With HSE06, we obtain for NbV2CrN4 [Cmmm] (remark: doubtful: it includes the strain energy of another functional's geometry) a formation energy of -1.1 eV per atom.
With TM, we obtain for MoNbN2 [P-6m2, hexagonal] a density of states within about 0.2 eV of the Fermi level of 0.461 states/eV per atom and a mean Fermi velocity of 4.765 10⁵ m/s.
With PBEsol, we obtain for Al3MgSr [I-4m2, tetragonal] an elastic constant C33 of 113.7 GPa, an elastic constant C44 of 46.53 GPa, a Poisson's ratio (Hill average) of 0.200, a longitudinal speed of sound in a polycrystal of 6.060 km/s, a transverse speed of sound in a polycrystal of 3.710 km/s and an elastic Debye temperature of 428.4 K.
With HSE06, we obtain for Co5Y2P2 [P4/mmm, tetragonal] (-3% biaxial strain in the (001) plane) a theoretical band gap of 0.0 eV.
Calculations on Al3RhIr2Zr3 [P-62m, hexagonal] with WC (remark: doubtful: it includes the strain energy of another functional's geometry) yield a formation energy of -0.9 eV per atom.
With WC, we obtain for Rb2TlAuH6 [Fm-3m] a formation energy of -0.2 eV per atom.
Calculations on OF2 [Pnma] (at 2 GPa) with r2SCAN+D3(BJ) (remark: doubtful) yield a volume of 12 Å³ per atom.
Calculations on TlRuCrO6 [P-31c] with SevenNet-0 (machine-learned potential) yield a transverse speed of sound in a polycrystal of 1.567 km/s and an elastic Debye temperature of 229.2 K.
Calculations on Cu2SiSe3 [P21/c, monoclinic] with r²SCAN yield a theoretical band gap of 1.2 eV.
Calculations on C6H14N4O6 [P21/c, monoclinic] with r2SCAN+D3(BJ) (remark: doubtful) yield a hole mass (harmonic mean over directions) of 5.531 m_e.
Calculations on AuPt6Cr [P4/mmm, tetragonal] (spins alternating (001) planes) with PBEsol yield a net magnetic moment of 0.0 μB per atom.
Calculations on CsK2MnO4 [I-42m] with HSE06 yield a largest spin moment on one atom of 1.799 μB.